Simulation summary

crystal	space group	method	remark	result
Ba4Sn3TeS12	Pm	r2SCAN	-	reciprocal of the direction-averaged inverse hole effective mass 1.257 m₀; median ħω of optical transitions 5.245 eV
ScSbO4	P21/c	SCAN+rVV10	-	reciprocal of the direction-averaged inverse hole effective mass 1.800 m₀
K2CdGeSe3S	Cm	r2SCAN	doubtful	reciprocal of the direction-averaged inverse hole effective mass 0.935 m₀
Ba2OHI	C2/m	r2SCAN+D3(BJ)-ATM	-	reciprocal of the direction-averaged inverse hole effective mass 2.283 m₀